{"formula": "bare Si(100)-p(2×2), buckled-dimer reconstruction", "case": "reaction HfCl3* → HfCl2* + Cl* (further dissociation; following HfCl4 → HfCl3* + Cl*; the grafted Hf is bonded to two Si of the surface), in-plane supercell area 1.18 nm²", "xc": "r2SCAN+rVV10", "length of the new Cl-Si bond in the product [Å]": 2.09}
{"formula": "amorphous SiO2 with 4.1 F per nm²", "case": "ligand transfer F* + SiCl4 → Cl* + SiFCl3, which hands Cl to a top Si atom (originally bonded to 3 O and 1 F), 1.45 nm² cell", "xc": "r2SCAN+rVV10", "remark": "one patch of a glass that a learned potential made", "length of the new Cl-Si bond in the product [Å]": 2.01}